RPBE on r2SCAN geometries gives Co migration by the vacancy mechanism in ZrSi2 (space group Cmcm) (on Zr's site, paired with a vacancy of Zr, axes c < a < b) (remark: not checked against measurements) an E_b(solute–vacancy), with E_b > 0 for attraction of 0.66 eV.

RPBE-D3//r2SCAN+rVV10 predicts that W(NtBu)2(NMe2)2 adsorbed on fluorinated wurtzite ZnO(10-10), with 11.9 F per nm² (intact molecule, surface coverage 0.50 nm^-2) (remark: not checked against measurements; the surface is metastable, as it has a lower form; a bond of the surface opens) has an E_ads (negative for stable adsorption) of -1.97 eV.

RPBE gives interfacial diffusion of Co at the Cu(111)/α-Al2O3(0001) coincidence interface with Al termination (13:4 coincidence cell, rotation angle 13.9°, Al2O3 strained by -4.2% and -4.2%) (remark: the same calculation in r2SCAN missed its lab check; an idealized interface; the cell's two interfaces act on each other across the thin layer) an energy barrier for migration along [-101] of the pair formed by Co on a Cu site and a Cu vacancy of 1.55 eV, an energy barrier for migration along [1-21] of the pair formed by Co on a Cu site and a Cu vacancy of 1.55 eV, a migration energy of the Co interstitial or interstitialcy along [-101] of 0.94 eV and a migration energy of the Co interstitial or interstitialcy along [1-21] of 0.94 eV.

r2SCAN gives an O atom (bonded to 2 In and 1 Ga; 3.05 Å from the defect) at interstitial H (charge +1; as a hydroxyl; nearest metals Ga at 2.3 Å, Ga at 2.5 Å, In at 2.7 Å, In at 2.8 Å and Ga at 3.3 Å) in a-In-Ga-O (cation ratio In:Ga = 1:1) (remark: not checked against measurements; a learned potential made the glass; includes a lasting rearrangement of the glass; without the cell's charged background, about 0.2 eV higher per unit of positive charge; with the core hole its sign may differ) an initial-state ΔBE(O 1s) vs. the O mean in the defect-free film of -0.10 eV and a ΔE_B(O 1s, initial state) with respect to the same site in the defect-free cell of 0.03 eV.